AM05 run on Ba2Sn2S3O3 (space group Fmmm) (remark: doubtful: the cell and its end members may not have kept one structure) finished: E_mix (ref. BaSnO3 and BaSnS3, both Pm-3m) = 145.6 meV per atom